* Ru(dmbd)(CO)3 adsorbed on Al-terminated RuAl(100) precovered with 22.3 Ru per nm², 1.61 nm² cell, dmbd: 2,3-dimethylbutadiene: rev-vdW-DF2 (remark: an adsorbed state may be short-lived; it may split as it lands; the search may have missed a lower arrangement of the layer) shortest Ru(adsorbate)–Ru(surface) bond length 2.75 Å, d_min(C–Ru), adsorbate C to surface Ru 2.00 Å, d_min(H–Ru), adsorbate H to surface Ru 1.98 Å, d_min(O–Ru), adsorbate O to surface Ru 2.28 Å, r_max(C–C), adsorbate-internal bonds 1.52 Å, d_C–H of the adsorbed species 1.15 Å